Simulation summary

2H-NbS2 (space group P63/mmc) was studied in LDA, where its density of states N(E) averaged over approximately EF ± 0.4 eV equals 0.719 states/eV per atom. Neutral Cr_i in cesium chromium selenide CsCr5Se8 (space group C2/m, #12) (relative to the pure elements, supercell of 28 atoms) was studied in optPBE-vdW (remark: doubtful: it includes the strain energy of another functional's geometry), where its formation energy equals 1.60 eV.